DFT results

We ran r2SCAN on r2SCAN+rVV10 geometries on a C atom (in C10H24MoN3; bonded to N and 3 C; one of 2 alike) of the adsorbed product of the step O-H* + Mo(NtBu)2(NMe2)2 → O-Mo(NtBu)2(NMe2)* + HNMe2 on hydroxylated α-cristobalite SiO2(101) (single silanols, 4.9 OH/nm²) (coverage 0.61 per nm²) (remark: the product may have lower forms) and found that its ground-state partial charge on C from Bader analysis is 0.43 e, its net Bader charge of the core-ionized carbon atom, core-hole charge included is -0.67 e, its ΔN_Bader of the adsorbate (core-hole state minus ground state, overestimates charge transfer) is 0.10 and its range (max − min) of C 1s shifts over like atoms in the initial-state approximation is 0.16 eV.